Computed values

| Formula | Symmetry | Case | Functional | Remark | Result |
|---|---|---|---|---|---|
| clean Mo(110) surface | - | surface Mo atom (bonded to 10 Mo, and to N of the adsorbate; 0.1 Å above the adsorbate-free surface's top heavy atom) beside intact adsorbed SiMe3(NEt2), coverage 0.89 per nm² | RPBE ΔSCF on r2SCAN+rVV10 geometries | its lab check passed, but had no case like this | binding energy of the Mo 3d5/2 photoemission line (zero at the Fermi level, calibrated using one measured line) 227.77 eV; Mo 3d5/2 binding energy shift relative to the substrate peak -0.13 eV |
| bare (100) face of TiN | - | surface N atom (bonded to 5 Ti, and to Mo of the adsorbate; level with the adsorbate-free surface's top heavy atom) beside intact adsorbed MoF6, coverage 0.86 per nm² | PBEsol ΔSCF on r2SCAN+rVV10 geometries | its lab check passed, but had no case like this | binding energy of the N 1s photoemission line (zero at the Fermi level, calibrated using one measured line) 397.51 eV; N 1s binding energy shift relative to the substrate peak 0.08 eV |
| HfCl4 + SiH2 → Hf(SiH2Cl)Cl3 (insertion, gas phase) | - | - | PBE0-D3(BJ)//ωB97X-D3(BJ) | the same calculation in ωB97M-V missed its lab check on transition metals' reaction enthalpies; the bond is only partly broken in the product | 298 K reaction enthalpy -142.3 kJ/mol |
| gas-phase reaction cyclo[C(CHCH3)CHCHCHCH] → cyclo[C(CCH2)CHCHCHCH] + H2 | - | - | optB88-vdW//PBE0-D3(BJ) | not checked against measurements | ΔH_298K of reaction 151.4 kJ/mol |
| substitutional Ge on an In site with added H near the amorphous HfO2/amorphous In2O3 interface | - | 3.1 Å into the amorphous In2O3 from interface 1 | DFT-r2SCAN | one site in one model; not checked against measurements | hydrogen binding energy (positive when bound, relative to the free atom) for a charge-conserving reaction at q = +2 4.71 eV |
| gaseous TaCl(NMe2) | - | name: chloro(dimethylamido)tantalum | binary-encounter-Bethe (BEB) theory on Hartree-Fock orbitals with an ωB97M-V threshold | not checked against measurements; Hartree-Fock's electronic state may differ from DFT's; a ground state's spin is unsure; spin-contaminated | total electron-impact ionization cross section at 8 eV 0.212 Å²; total electron-impact ionization cross section at 10 eV 0.969 Å²; total electron-impact ionization cross section at 12 eV 1.88 Å²; total electron-impact ionization cross section at 15 eV 3.73 Å²; total electron-impact ionization cross section at 20 eV 7.19 Å²; total electron-impact ionization cross section at 30 eV 11.9 Å² |
| Si | - | nearest-neighbor Te_Si–N_Si pair, charge +1, C3v symmetry, local vibrational mode: the only one, 2-fold degenerate | RPBE at r2SCAN's lattice | - | ω_harm (64-site cell, 1 k-point) 672 cm^-1 |
| wurtzite GaN | P63mc | interstitial Au, net spin 0 μB at charge +1 and 1 μB at charge 0, in a metastable form at charge +1 | DD-r2SCAN | - | ΔQ (+1/0) 5.50 amu^½ Å; maximum atomic displacement between charge states +1 and 0 0.60 Å |
| bare α-quartz SiO2(0001), closed by siloxane bridges | - | band of the Hf-Cl stretch of Cl bonded to Hf (one mode per cell) at the reacting site after the step HfCl4 → HfCl3* + Cl*, 1.4 nm² cell | rev-vdW-DF2 | the product may have lower forms | bond length averaged over the stretching bonds 2.311 Å |
| the (203)[010] symmetric tilt grain boundary in C11b WSi2 | - | - | RPBE | not checked against measurements; a lower structure may exist | GB energy 1.921 J/m² |
| the gas-phase ion-pair formation e⁻ + LaMe2(OH) → LaMe2⁺ + OH⁻ + e⁻ | - | - | PBE0-D3(BJ)//ωB97X-D3(BJ) | not checked against measurements | thermochemical onset at 0 K 8.75 eV |
| Ru(0001), with a quarter layer of O in hcp hollows (2×2) | - | reacted hexafluorobutadiene (split into F (on Ru) and C4F5 (on O and Ru)), coverage 0.99 per nm² | r2SCAN on r2SCAN+rVV10 geometries | other products may be lower | Φ (with adsorbate) 5.97 eV |
| bare β-Si3N4 (0001) surface | - | C atom (in C9H24HfN3; bonded to 3 H, C and Hf) of the adsorbed product of the step Hf(NEtMe)4 → Hf(NEtMe)3* + NEtMe*, coverage 0.67 per nm² | r2SCAN+rVV10 | the surface is metastable, as it has a lower form; the product may have lower forms | C-H bond length (min) 1.09 Å; maximum C–H bond length 1.11 Å; bonded C–C distance 1.53 Å; C–Hf bond length 2.57 Å; perpendicular height above the outermost heavy atom of the adsorbate-free substrate 1.9 Å |
| F⁺ elimination from SiF2Br⁺ in vacuum to yield SiFBr | - | - | ωB97M-V//ωB97X-D3(BJ) | not checked against measurements | ΔE_diss(0 K) 13.55 eV |
| ZnInGaO4 | R3m | W on In's site, ordered model, charge +3, no free-carrier scattering, 1e20 defects/cm³ | PBEsol (partly with r2SCAN force constants) + T-matrix and Boltzmann transport | the same calculation in r2SCAN missed its lab check on dopants that give free carriers; the defect's scattering is probably a little low; the change in the bonds probably reaches beyond the atoms calculated; the real, disordered material conducts heat much less well | average rate of phonon scattering by defects at 0.5 THz 0.17 ns⁻¹; average rate of phonon scattering by defects at 1 THz 2.8 ns⁻¹; average rate of phonon scattering by defects at 1.5 THz 110 ns⁻¹; average rate of phonon scattering by defects at 2 THz 190 ns⁻¹; average rate of phonon scattering by defects at 3 THz 95 ns⁻¹; average rate of phonon scattering by defects at 4 THz 130 ns⁻¹ |
| atomic Br adsorbed on Si-terminated C54-TiSi2(111) precovered with 17.6 Si per nm² | - | 1.36 nm² cell | RPBE//rev-vdW-DF2 | the same calculation in rev-vdW-DF2 missed its lab check on clean surfaces; the surface itself rearranges; the layer rearranges into a lower form than its reference; the layer has a lower arrangement that the search missed; the search may have missed a lower arrangement of the layer | energy of adsorption (negative = exothermic) -2.91 eV; E_ads − E_ads(clean surface), positive if weaker -0.50 eV |
| clean W(110) surface | - | reaction Mo(NtBu)2(NMe2)2 → Mo(NtBu)2(NMe2)* + NMe2* (Mo(NtBu)2(NMe2)2 = bis(tert-butylimido)bis(dimethylamido)molybdenum) at a full inhibitor layer of pyridine (bound by pyridine → C5H4N* + ½ H2; 4.7 per nm²), less one molecule per cell,, 1.48 nm² cell, gas at 10 Pa | transition-state theory on rev-vdW-DF2//r2SCAN+rVV10 | not checked against measurements; from a constrained structure, not a true saddle; the product can fall back, so it assumes a further step that takes 1 s; with estimated vibrations | log10 of the site-normalized net reaction rate in s⁻¹ at 150 °C, with competing channels neglected -32.1; log10 of the site-normalized net reaction rate in s⁻¹ at 250 °C, with competing channels neglected -28.2; log10 of the site-normalized net reaction rate in s⁻¹ at 350 °C, with competing channels neglected -26.8 |
| dissociative electron attachment to gas-phase OsI producing Os⁻ and I | - | - | ωB97M-V//ωB97X-D3(BJ) | not checked against measurements | thermochemical onset at 0 K 1.58 eV |
| MgO | Fm-3m | interstitial P, charge +3 | DFT-r2SCAN | - | shortest P–O distance around P (×3) 1.61 Å; P–O bond-stretching force constant (3 nearest O neighbours) 22.2 eV/Å²; d(P–Mg) to the closest Mg atom 2.18 Å; k_stretch(P–Mg) for the nearest Mg 18.3 eV/Å² |
| [1-10]-axis Σ3 (552)/(112) asymmetric tilt CSL boundary in Ta (bcc) | - | - | RPBE | not checked against measurements; may depend on the cell's size | separation work 3.91 J/m² |
| Ruddlesden-Popper Sr3Ti2O7 with 1 Ti replaced by Hf per 2 formula units | - | stress-free, space group C2 | HSE06 on r2SCAN+rVV10 geometries | not checked against measurements | computed electronic band gap 3.5 eV |
| ML α-In2Se3 | - | in a form that is polar, but stacked as AbBaC, on the polar form's lattice | r2SCAN+rVV10 | not checked against measurements | total-energy difference E − E(polar) 7.12 meV per 5-atom cell |
| gaseous InF2(OH) | - | name: difluoro(hydroxo)indium | ωB97X-D3(BJ) | - | stockholder (Hirshfeld) charge on In 0.93 e; algebraically smallest Hirshfeld charge of an individual fluorine atom -0.35 e; maximum Hirshfeld partial charge among the F atoms -0.34 e; total Hirshfeld charge on the hydroxido ligand -0.24 e |
| Ni2Si | Pnma, No. 62 | one O atom captured by the Si monovacancy, O next to 1 Si and 4 Ni, including the vacancy's formation, O taken from O2 gas, removed Si referred to the pure element | PBEsol on rescaled r2SCAN geometries | not checked against measurements | solution energy E_sol excluding zero-point energy 1.74 eV; energy of dissolution (r2SCAN ZPVE included) 1.78 eV |
| rutile TiO2 codoped with 1 B_Ti and 1 F_O per 8 f.u. | - | lowest arrangement found, stress-free, space group P1, the ideal rutile cell's axes a ≤ b | r2SCAN+rVV10 | this method missed its lab check; the cell is polar, so this may be a frozen ferroelectric's response; undoped rutile TiO2 comes out much too soft | soft TO mode frequency for E ∥ a 84 cm^-1; frequency of the soft mode polarized along b 134 cm^-1; polar soft-mode frequency ω_SM along c 148 cm^-1; fraction of the a-axis ionic permittivity due to the soft mode 0.16; relative weight of the soft mode in the phonon part of the permittivity (E ∥ b) 0.26; soft-mode fraction of the ionic dielectric tensor component ε_ion,cc 0.27 |
| Nb5Ga4 | P63/mcm, No. 193 | r2SCAN structure | HSE06 + Boltzmann transport with a constant mean free path | not checked against measurements | three-axis average of the transverse orbital MR at a field-mean free path product of 100 T nm 4.4 %; three-axis average of the transverse orbital MR at a field-mean free path product of 1000 T nm 70 %; orbital Δρ/ρ (B ∥ I, three-axis average, Bℓ = 100 T nm) 2.1 %; orbital Δρ/ρ (B ∥ I, three-axis average, Bℓ = 1000 T nm) 26 % |
| one ruthenium atom incorporated on the silicon sublattice of CoSi at 4.4 Å below the Co/Si-terminated (100) face | - | - | rev-vdW-DF2 | - | height h of Ru above the top atoms of the bare surface -4.31 Å; Ru offset from the lattice site 0.15 Å; shortest Ru–Co distance 2.48 Å; shortest Ru–Si distance 2.57 Å; atoms-in-molecules (AIM) charge of ruthenium -0.25 e; largest shift in a host atom's position 0.32 Å |
| gas-phase dissociation TeMe(NCO) → Te(NCO) + CH3 | - | - | ωB97M-V//ωB97X-D3(BJ) | not checked against measurements | 0 K bond dissociation energy 2.22 eV |
| uncovered (111) face of CoSi2 with a terminal silicon–cobalt–silicon trilayer | - | surface Si atom (bonded to 3 Co and 2 Si, and to Cl and Mo of the adsorbate; 0.1 Å above the adsorbate-free surface's top heavy atom) beside intact adsorbed MoO2Cl2, coverage 0.91 per nm² | PBEsol ΔSCF on r2SCAN+rVV10 geometries | its lab check passed, but had no case like this; partly dissociated, with a bond stretched by over 18% | binding energy of the Si 2p3/2 photoemission line (zero at the Fermi level, calibrated using one measured line) 99.84 eV; Si 2p3/2 binding energy shift relative to the substrate peak 0.27 eV |
| gas-phase reaction BEtCl2 → BCl2 + Et | - | - | a collision-limit estimate on ωB97M-V//PBE0-D3(BJ) | not checked against measurements | common logarithm of an upper bound on the high-pressure-limit rate constant in s⁻¹ at 200 °C -28.6; common logarithm of an upper bound on the high-pressure-limit rate constant in s⁻¹ at 300 °C -20.1; common logarithm of an upper bound on the high-pressure-limit rate constant in s⁻¹ at 400 °C -14.2 |
| P42/nmc tetragonal HfO2:(Ta,N), Ta on 6.25% of cation sites, N on 3.12% of anion sites | - | stress-free, one quasi-random Hf30Ta2O62N2 cell | DFT-HSE06 | the same calculation in r2SCAN+rVV10 missed its lab check; the tetragonal cell is distorted, and is tetragonal only on average | tr(ε^S)/3 (static, relative) 27.5; minimum principal static dielectric constant (clamped, constant strain) 17.7; intermediate principal static dielectric constant at constant strain 24.4; largest principal static relative permittivity ε^S 40.3 |
| SiGe:C (F-43m, N_C = 2.2×10²⁰ cm⁻³, 0.926% of Ge sites) | - | ordered alloy, periodic array of neutral dopants, at the undoped r2SCAN lattice, no spin-orbit coupling | DFT-r2SCAN | not checked against measurements | shift of the valence band maximum on doping, referenced to the host atomic cores -0.006 eV; retained spectral weight at the valence band maximum (VBM) 98 %; percentage contribution of carbon to the valence band maximum (VBM) 0.4 %; host-core-aligned shift of the conduction band minimum (CBM) with doping -0.008 eV; unfolded spectral weight of the conduction band minimum 98 %; carbon character of the conduction band edge 0.3 % |